Computed values

Crystal; Space group; Case; Method; Remark; Result
amorphous Ni2Si; -; melt-quenched, begun with parallel moments, atoms at rest; LDA + Kubo-Greenwood on PBEsol geometries; "the same calculation in PBEsol missed its lab check on glasses; a learned potential made the glass"; "residual resistivity of one spin channel alone, spin parallel to the starting moments 240 μΩ cm; residual resistivity of the spin channel antiparallel to the starting moments 240 μΩ cm"
orthorhombic cobalt silicide (Co₂Si); Pnma, orthorhombic; silicon atoms randomly occupying cobalt lattice sites, 5% of Co sites or 3.1 defects per 100 total sites, initial magnetic moments parallel, no phonons, isotropic average; r2SCAN + Kubo-Greenwood on PBEsol geometries; "the extrapolation to zero broadening is over 20% unsure; may be somewhat high, as the method gives the perfect crystal a resistivity too; unreliable and perhaps mostly an artifact, as the method gives even the perfect crystal a sizable resistivity; the host has few or slow carriers, so it may be off severalfold; any ferromagnetism of this host is weak, and may not be real; this functional tends to overestimate metals' moments"; "residual electrical resistivity of the up-spin subband alone (initial moments taken as spin up) 150 μΩ cm; spin-down residual resistivity (spin antiparallel to the initial moments) 440 μΩ cm"
Ni3Al; Pm-3m; randomly placed Ni vacancies, 12.0 per 100 lattice sites, or 16% of the Ni sites, begun with parallel moments, atoms at rest, averaged over directions; r2SCAN + Kubo-Greenwood on PBEsol geometries; "over 15% unsure, as the sampled cells differ; spin-orbit coupling, which is left out, would probably raise it; any ferromagnetism of this host is weak, and may not be real; a cell changed shape, which a film might not allow; this functional tends to overestimate metals' moments"; "residual electrical resistivity of the up-spin subband alone (initial moments taken as spin up) 100 μΩ cm; spin-down residual resistivity (spin antiparallel to the initial moments) 190 μΩ cm"
CoAl; Pm-3m; randomly placed interstitial O atoms, 11.8 per 100 lattice sites, begun with parallel moments, atoms at rest, averaged over directions; PBEsol + Kubo-Greenwood; "not checked against measurements; the interstitials may not be on their most stable site; another site could change it twofold or more; not fully relaxed"; "residual electrical resistivity of the up-spin subband alone (initial moments taken as spin up) 400 μΩ cm; spin-down residual resistivity (spin antiparallel to the initial moments) 490 μΩ cm"